monoclinic Hf2Ti2C3 [C2/m, No. 12], (31-1) surface plane by DFT (r2SCAN) => surface energy σ 1.99 J/m2
LiNbO3-type ZnSnO3 [R3c] by derived from r2SCAN and from AFQMC on cohesion (with the RPA's size correction) => atomization energy per unit volume calculated with AFQMC 0.393 eV/Å³
monoclinic Sc4Te5Se [C2/m, No. 12] by DFT (r2SCAN) => formation enthalpy -1.44 eV/atom
tetragonal UCuP2 [I4/mmm, No. 139] by DFT (r2SCAN) => mass density 8.86 g/cc, energy relative to competing phases 21 meV per atom, atomisation energy per atom 4.83 eV/atom, N(EF) 0.65 per eV per atom [experimental value: UCuP2 (tetragonal): density 9.01 g/cm³]
TlGaTe2 [I4/mcm] by HSE06 with spin-orbit coupling => minimum direct gap minus fundamental gap from HSE06 with spin-orbit coupling 0.00 eV, HSE06 band gap reduction due to spin-orbit coupling 0.20 eV
orthorhombic NbRh6Be5 [Immm, No. 71] by the RPA on formation and cohesion (on r2SCAN's orbitals) => atomisation energy per atom within the random phase approximation (RPA) 5.35 eV/atom, formation energy in the random phase approximation -0.61 eV/atom
orthorhombic MgCrVO4 [Imma, No. 74] by r2SCAN+U => net magnetic moment μ 0.14 Bohr magnetons per atom
hexagonal Fe3SnSi2 [P6/mmm, No. 191] by DFT (r2SCAN) => mass density 6.52 g/cc, energy relative to competing phases 163 meV per atom, atomisation energy per atom 4.47 eV/atom, N(EF) 0.54 per eV per atom
BaSrF4 [I41/amd] by hybrid DFT (HSE06) => calculated minimum direct band gap 8.92 eV
orthorhombic AgZnGaTe3 [C2221, No. 20] by DFT (r2SCAN) => net magnetic moment μ 0.00 Bohr magnetons per atom
K2HfSi3O9 [P63/m] by a fit to the RPA's screening (on r2SCAN's bands) => inverse screening length 1.39 Å⁻¹
monoclinic NaYO2 [C2/c, No. 15] by DFT (r2SCAN) => mass density 4.40 g/cc, energy relative to competing phases -124 meV per atom, atomisation energy per atom 5.77 eV/atom
triclinic Ge2SeS [P-1, No. 2], light: sun, lifetime: 1, gap: HSE06, bands: semilocal by AMSET (on r2SCAN's bands) => μe in the photovoltaic cell 206.8 cm²/(V s), hole mobility (μh) of the cell's absorber 29.0 cm²/(V s)
hexagonal Zr3AsTe3 [P63/m, No. 176] by DFT (r2SCAN) => mass density 5.94 g/cc, energy relative to competing phases 4 meV per atom, atomisation energy per atom 4.97 eV/atom, N(EF) 0.54 per eV per atom
rhombohedral TlDyS2 [R-3m, No. 166] by r2SCAN+rVV10 => formation enthalpy -1.74 eV/atom
rhombohedral Sb2SiTe4 [R-3m, No. 166] by r2SCAN+D4 => mass density 6.09 g/cc, energy relative to competing phases 117 meV per atom